[r2SCAN] ScMgIr4Ga2 (P4/mmm): DOS at the Fermi level (SOC included) = 0.18 per eV per atom
[r2SCAN] Hf₄CO (P2₁/c, #14): DOS at the Fermi level (SOC included) = 0.31 per eV per atom, E_coh (SOC) = 7.05 eV per atom
[r2SCAN] Li₆Mg₃Tl intermetallic (P2₁/m, #11): DOS at the Fermi level (SOC included) = 0.35 per eV per atom
[r2SCAN] Pt5Cu4Al (P4/mmm): DOS at the Fermi level (SOC included) = 0.45 per eV per atom, E_coh (SOC) = 4.84 eV per atom
[r2SCAN] La2Au2In3 (C2/m): DOS at the Fermi level (SOC included) = 0.62 per eV per atom
[r2SCAN] CaBe2Ge2-type Pt₂LaGe₂: DOS at the Fermi level (SOC included) = 0.52 per eV per atom
[r2SCAN+rVV10] Y5GeTe5 (C2/m): DOS at the Fermi level (SOC included) = 0.22 per eV per atom
[r2SCAN+rVV10] Y₅GaBi₂ intermetallic (Pnma, #62): DOS at the Fermi level (SOC included) = 0.44 per eV per atom
[r2SCAN] MoCoIr₂ intermetallic (Ama2, #40): DOS at the Fermi level (SOC included) = 0.51 per eV per atom
[r2SCAN] MnPt₄Cu intermetallic (P2₁/m, #11): DOS at the Fermi level (SOC included) = 0.63 per eV per atom, E_coh (SOC) = 4.96 eV per atom
[r2SCAN+rVV10] Ba₂SnBi₂ intermetallic (Immm, #71): DOS at the Fermi level (SOC included) = 0.52 per eV per atom
[r2SCAN+rVV10] La₂ZnSb₄ (lanthanum zinc antimonide) (P4̄m2, #115): DOS at the Fermi level (SOC included) = 0.38 per eV per atom
[r2SCAN] LaRuIrP₂ (lanthanum ruthenium iridium phosphide) (P4/nmm, #129): DOS at the Fermi level (SOC included) = 0.30 per eV per atom, E_coh (SOC) = 5.78 eV per atom
[r2SCAN] Ba₂MgPt₂In₃ intermetallic (Cm, #8): DOS at the Fermi level (SOC included) = 0.43 per eV per atom
[r2SCAN] YPdPtSi₂ (yttrium palladium platinum silicide) (P4/nmm, #129): DOS at the Fermi level (SOC included) = 0.42 per eV per atom
[r2SCAN] MgIr₂Si (magnesium iridium silicide) (Cmcm, #63): DOS at the Fermi level (SOC included) = 0.59 per eV per atom, E_coh (SOC) = 5.36 eV per atom
[r2SCAN] Ba₂CaReO₆ (barium calcium rhenium oxide) (Fm3̄m, #225): DOS at the Fermi level (SOC included) = 0.31 per eV per atom
[r2SCAN] CrFe₄Ir intermetallic (F4̄3m, #216): DOS at the Fermi level (SOC included) = 0.47 per eV per atom, E_coh (SOC) = 4.72 eV per atom
[r2SCAN+rVV10] Ba₃Te₂ (barium telluride) (R3̄m, #166): DOS at the Fermi level (SOC included) = 0.34 per eV per atom
[r2SCAN] Cr₃Rh₄Ir intermetallic (I4/mmm, #139): DOS at the Fermi level (SOC included) = 0.79 per eV per atom, E_coh (SOC) = 4.90 eV per atom
[r2SCAN] MgPt₂O₆ (magnesium platinum oxide) (P3̄1m, #162): DOS at the Fermi level (SOC included) = 0.38 per eV per atom, E_coh (SOC) = 4.26 eV per atom
[r2SCAN] Mn₆CoIr intermetallic (Cmmm, #65): DOS at the Fermi level (SOC included) = 0.56 per eV per atom, E_coh (SOC) = 4.02 eV per atom
[r2SCAN+rVV10] AgSn₃Te₄ (silver tin telluride) (I4/mmm, #139): DOS at the Fermi level (SOC included) = 0.40 per eV per atom
[r2SCAN] Ta₂NbIn intermetallic (P4/mmm, #123): DOS at the Fermi level (SOC included) = 0.49 per eV per atom
[r2SCAN] Hf₄MnN₂ (hafnium manganese nitride) (Cmcm, #63): DOS at the Fermi level (SOC included) = 0.40 per eV per atom, E_coh (SOC) = 6.41 eV per atom
[r2SCAN] Dy₅Au₂Sb (dysprosium gold antimonide) (I4/mcm, #140): DOS at the Fermi level (SOC included) = 0.79 per eV per atom
[r2SCAN+rVV10] CeSbOS₂ (P2₁/m, #11): DOS at the Fermi level (SOC included) = 0.62 per eV per atom
[r2SCAN+rVV10] Fr2CuAsI6 (Fm-3m): DOS at the Fermi level (SOC included) = 0.04 per eV per atom
[r2SCAN+rVV10] Ba₂AuSnSe₅ (barium gold tin selenide) (Cmc2₁, #36): DOS at the Fermi level (SOC included) = 0.22 per eV per atom
[r2SCAN+U] CuPtO₄ (copper platinum oxide) (P2₁/c, #14): DOS at the Fermi level (SOC included) = 0.20 per eV per atom
[r2SCAN+rVV10] Sr₃Rh₂Pd₂Sb₄ (strontium rhodium palladium antimonide) (P3̄m1, #164): DOS at the Fermi level (SOC included) = 0.51 per eV per atom
[r2SCAN] Mg₈Au₂Al intermetallic (Imm2, #44): DOS at the Fermi level (SOC included) = 0.29 per eV per atom